| formula | symmetry | method | volume [Å³ per atom] |
|---|---|---|---|
| Ba2TiPbO6 | Fm-3m | revPBE | 15.1 |